With DFT-HSE06, we obtain for IrPt₂Ni intermetallic (space group Pmmm) (remark: doubtful) a VRH shear modulus G of 91.41 GPa, a Young's modulus (Voigt–Reuss–Hill average) of 241.8 GPa, a Hill-averaged Poisson ratio of 0.322, an aggregate compressional wave velocity VP of 4.345 km/s, a polycrystalline transverse sound velocity of 2.224 km/s and a θD from elastic constants of 304.9 K.
Calculations on AgGa₂AsTe₂ (space group I4̄m2) with DFT-PBEsol yield a VRH shear modulus G of 20.91 GPa, a Young's modulus (Voigt–Reuss–Hill average) of 55.58 GPa, an elastic tensor component C11 of 84.91 GPa, an elastic tensor component C12 of 30.63 GPa, an elastic tensor component C13 of 44.53 GPa and an elastic tensor component C33 of 79.44 GPa.
With DFT-PBEsol, we obtain for CaAg₂SiSeS₃ (space group P1) a VRH shear modulus G of 12.46 GPa, a Young's modulus (Voigt–Reuss–Hill average) of 34.28 GPa, a Γ-point frequency of the computational cell's topmost phonon branch of 503.9 cm⁻¹, an enthalpy of mixing ΔH_mix from the I222 end members CaAg₂SiSe₄ and CaAg₂SiS₄ of 2.802 meV per atom, a Hill-averaged Poisson ratio of 0.376 and an aggregate compressional wave velocity VP of 3.730 km/s.
Calculations on MgCdO₂ (magnesium cadmium oxide) (space group I4̄2d) with SevenNet-0 (machine-learned potential) yield a VRH shear modulus G of 31.33 GPa, a Young's modulus (Voigt–Reuss–Hill average) of 85.34 GPa, a total-energy difference E − E_R3̄m of 2.09 meV per atom, a Hill-averaged Poisson ratio of 0.362, an aggregate compressional wave velocity VP of 5.472 km/s and a polycrystalline transverse sound velocity of 2.546 km/s.